Calculated properties

| Crystal | Symmetry | expt. | Functional | Result |
|---|---|---|---|---|
| silicon dioxide | C222<sub>1</sub> | SiO2 (quartz, P3121): band gap 9.0 eV (approximate) | DD-r2SCANH | computed band gap 10.40 eV |
| Ga2 Mg6 Pt1 | P-62m | - | MS-B86bl | energy of formation -0.34 eV per atom |